| compound | space group | method | result |
|---|---|---|---|
| Mn3CoN | Pm-3m | r2SCAN | rigidity modulus 99 GPa; tensile modulus 240 GPa |
| orthorhombic Ca2Ti5O9 (calcium titanium oxide) | No. 25 | r2SCAN+U | rigidity modulus 73 GPa; tensile modulus 188 GPa |
| trigonal ZnSc2Ga2O7 (zinc scandium gallium oxide) | No. 156 | r2SCAN | theoretical density 5.05 g/cm3; E_coh 5.66 eV/atom |
| tetragonal C5GeSi4 | No. 82 | r2SCAN | theoretical density 3.83 g/cm3; E_hull (compound itself excluded from the hull) 75 meV/atom; E_coh 6.23 eV/atom |